Within HSE06 ΔSCF on r2SCAN+rVV10 geometries, a surface Ga atom (bonded to 5 O; 1.7 Å below the adsorbate-free surface's top heavy atom) beside reacted SiHMe3 (split into C3H9Si (on O) and H (on Ga)) on clean (010) surface of β-Ga2O3 (at a coverage of 0.73/nm²) (remark: its lab check passed, but had no case like this; the surface is metastable, as it has a lower form; other products may be lower) is found to have a Ga 2p3/2 CLS relative to the substrate component of 0.05 eV.